Simulation summary

At the PBEsol level, alpha-gallium nitride shows a lattice constant a of 3.183 Å and a lattice constant c of 5.185 Å. In the lab, GaN (P63mc) shows a = 3.189, c = 5.186 Å (wurtzite, single crystal, 5e+19 carriers per cm³, 298 K, high-pressure grown platelets).
At the HSE06 level, a V_O[0] center in AsMnO₆Sr (space group P312, trigonal) (27-atom simulation cell) shows an electronic density of states near the Fermi level (within about 0.4 eV) of 0.000 states/eV per atom, a net magnetic moment of the simulation cell (spin only) of 8 μB and a maximum local spin moment of 2.719 μB.
According to PBEsol, LaY₄(101̄1) (space group R3̄m, rhombohedral) (9.2-Å-thick slab) has a calculated bandgap of 0.00 eV.
According to HSE06, MoP₄TaW₂ (space group P6̄m2, hexagonal) (remark: doubtful: it includes the strain energy of another functional's geometry) has an enthalpy of formation of -0.68 eV/atom.